{"formula": "(20-1)-oriented NiV2Se6 surface", "sg": "C2/m, no. 12", "case": "treated as non-magnetic", "xc": "r²SCAN", "work function [eV]": 5.30}